r2SCAN shifted to the HSE06 gap predicts that TbHoO2(CN2) (P3m1) has an ordinary index n_o at 589 nm (E ⊥ c) of 1.86 and a refractive index at 589 nm for light polarized along c of 2.22. r2SCAN+rVV10 shifted to the HSE06 gap predicts that Cs3Bi3SnS8 (R-3m) has an ordinary index n_o at 589 nm (E ⊥ c) of 2.90 and a refractive index at 589 nm for light polarized along c of 2.59. r2SCAN+U+rVV10 shifted to the HSE06 gap gives CsLiFe2I8 (P-3) an ordinary index n_o at 589 nm (E ⊥ c) of 2.51 and a refractive index at 589 nm for light polarized along c of 2.49. r2SCAN shifted to the HSE06 gap predicts that calcium molybdenum oxide (I41/amd) has an ordinary index n_o at 589 nm (E ⊥ c) of 1.93 and a refractive index at 589 nm for light polarized along c of 2.04. When CaMoO4 (powellite, I41/a) is measured, the refractive index is 1.967 (at 589 nm, in the basal plane) and the refractive index is 1.967 (single crystal, at 667 nm, along c, artificial, prism method). r2SCAN+rVV10 shifted to the HSE06 gap predicts that BiInBr6 (C2) has a refractive index at 589 nm for light polarized nearly perpendicular to the ab plane of 2.20, a refractive index for 589 nm light polarised at an angle of 5° to the a-axis of 2.25 and a refractive index n along [010] at λ = 589 nm of 2.26. r2SCAN+U shifted to the HSE06 gap gives Gd2CrSbO7 (Imma) a refractive index for 589 nm light polarised parallel to the a-axis of 2.09, a refractive index n along [010] at λ = 589 nm of 2.04 and a refractive index at 589 nm for light polarized along c of 2.05. r2SCAN+rVV10 shifted to the HSE06 gap predicts that CsRbSnS3 (C2/m) has a refractive index n along [010] at λ = 589 nm of 1.97, a 589 nm index of refraction with vibration direction approximately normal to (100) of 2.08 and a refractive index n for 589 nm light polarised at 10° to the c axis of 2.09. r2SCAN+U shifted to the HSE06 gap predicts that Lu2MgFeO6 (P-1) has a principal refractive index at 589 nm (57° from b) of 2.14, a principal refractive index at 589 nm (33° from b) of 2.48 and a refractive index for 589 nm light polarised at an angle of 29° to the a-axis of 2.57. r2SCAN+rVV10 shifted to the HSE06 gap predicts that Ba2GdInSe5 (Cmc21) has a refractive index for 589 nm light polarised parallel to the a-axis of 2.79, a refractive index n along [010] at λ = 589 nm of 2.68 and a refractive index at 589 nm for light polarized along c of 2.77. r2SCAN+rVV10 shifted to the HSE06 gap gives SrAgBrCl2 (P21/m) a refractive index for 589 nm light polarised at an angle of 20° to the a-axis of 1.76, a refractive index n for 589 nm light polarised at 20° to the c axis of 1.81 and a refractive index n along [010] at λ = 589 nm of 1.84. r2SCAN shifted to the HSE06 gap gives Mg3H5F (P2/m) a refractive index n for 589 nm light polarised at 43° to the c axis of 1.74, a refractive index for 589 nm light polarised at an angle of 44° to the a-axis of 1.79 and a refractive index n along [010] at λ = 589 nm of 1.80. r2SCAN shifted to the HSE06 gap predicts that Cu2ZnTiS4 (I-42m) has an ordinary index n_o at 589 nm (E ⊥ c) of 3.45 and a refractive index at 589 nm for light polarized along c of 3.94. r2SCAN+U+rVV10 shifted to the HSE06 gap predicts that Rb2VBr6 (Immm) has a refractive index for 589 nm light polarised parallel to the a-axis of 3.06, a refractive index n along [010] at λ = 589 nm of 2.90 and a refractive index at 589 nm for light polarized along c of 2.93. r2SCAN shifted to the HSE06 gap gives Cu2ZnSnSe3S (P1) a refractive index at 589 nm for light polarized nearly perpendicular to the ab plane of 3.52, a refractive index for 589 nm light polarised at an angle of 38° to the a-axis of 3.89 and a principal refractive index at 589 nm (38° from b) of 3.91. r2SCAN shifted to the HSE06 gap gives Bi3W2SbO12 (P1) a principal refractive index at 589 nm (15° from b) of 2.39, a refractive index for 589 nm light polarised at an angle of 20° to the a-axis of 2.44 and a refractive index n for 589 nm light polarised at 20° to the c axis of 2.47. r2SCAN+rVV10 shifted to the HSE06 gap gives AgAlBr2Cl2 (P1) a refractive index n for 589 nm light polarised at 16° to the c axis of 1.77, a refractive index for 589 nm light polarised at an angle of 20° to the a-axis of 1.79 and a principal refractive index at 589 nm (41° from b) of 1.81. r2SCAN shifted to the HSE06 gap predicts that delafossite LuAgO2 (R-3m) has an ordinary index n_o at 589 nm (E ⊥ c) of 2.22 and a refractive index at 589 nm for light polarized along c of 2.13. r2SCAN shifted to the HSE06 gap gives BiBeF5 (C2/c) a refractive index n along [010] at λ = 589 nm of 1.53, a refractive index for 589 nm light polarised at an angle of 31° to the a-axis of 1.54 and a refractive index n for 589 nm light polarised at 59° to the c axis of 1.61. r2SCAN+U shifted to the HSE06 gap predicts that CsNi(SeO4)2 (R-3) has an ordinary index n_o at 589 nm (E ⊥ c) of 2.10 and a refractive index at 589 nm for light polarized along c of 2.08. r2SCAN+rVV10 shifted to the HSE06 gap gives Ba3In2As4 (C2/m) a refractive index n for 589 nm light polarised at 16° to the c axis of 3.98, a refractive index n along [010] at λ = 589 nm of 3.85 and a refractive index for 589 nm light polarised at an angle of 50° to the a-axis of 3.97. r2SCAN shifted to the HSE06 gap gives Li3LaCe2S6 (C2/m) a refractive index along c* at a wavelength of 589 nm of 2.16, a refractive index for 589 nm light polarised parallel to the a-axis of 2.28 and a refractive index n along [010] at λ = 589 nm of 2.28. r2SCAN+rVV10 shifted to the HSE06 gap predicts that C5H7N3O4 (P-1) has a principal refractive index at 589 nm (42° from b) of 1.44, a refractive index for 589 nm light polarised at an angle of 36° to the a-axis of 1.83 and a refractive index n for 589 nm light polarised at 22° to the c axis of 1.85. r2SCAN shifted to the HSE06 gap predicts that Ag8SF6 (R-3) has an ordinary index n_o at 589 nm (E ⊥ c) of 2.37 and a refractive index at 589 nm for light polarized along c of 2.71. r2SCAN+U shifted to the HSE06 gap gives NaCoFeF6 (P-31c) an ordinary index n_o at 589 nm (E ⊥ c) of 1.53 and a refractive index at 589 nm for light polarized along c of 1.48.